Computed values

Hf2SnS5Te (P3m1) | r²SCAN (remark: doubtful: it includes the strain energy of another functional's geometry) | formation energy: -1.24 eV per atom
tetragonal Au$_2$CuGa (P4/mmm, No. 123) | r²SCAN | volume: 15.5 Å³ per atom
triclinic Ir$_2$RhTe$_8$ (P$\bar{1}$, No. 2) | rSCAN | theoretical band gap: 0.00 eV
trigonal BaAl$_2$V$_2$O$_8$ (P$\bar{3}$, No. 147) | r²SCAN | theoretical band gap: 0.00 eV